an As vacancy with added 2 H near the interface of Al2O3 on cation-terminated In0.5Ga0.5As(001), 2.0 Å into the In0.5Ga0.5As from interface 1, the upper cation-terminated (001) face of In0.5Ga0.5As against Al2O3
functional: TASK
remark: one site in one model; a metastable level in HSE06; the passivant doesn't stay bonded at the defect; includes a wider rearrangement of the stack; its depth differs with its charge; the same calculation in HSE06 missed its lab check
(+3/+2) charge transition level above the VBM of In$_{0.5}$Ga$_{0.5}$As: 0.24 eV

near-interface P vacancy in a pseudomorphic In$_{0.5}$Ga$_{0.5}$As/InP(001) heterostructure, 2.3 Å inside the InP layer from interface no. 1, 4-fold In coordination
functional: hybrid DFT (HSE06)
remark: one site in one model; a metastable level; this method missed its lab check
(0/-1) charge transition level above the VBM of In$_{0.5}$Ga$_{0.5}$As: 0.51 eV
depth of the (0/-1) level below the In$_{0.5}$Ga$_{0.5}$As conduction band minimum: 0.01 eV
(0/-1) charge transition level above the VBM of InP: 0.97 eV
depth of the (0/-1) level below the InP conduction band minimum: 0.35 eV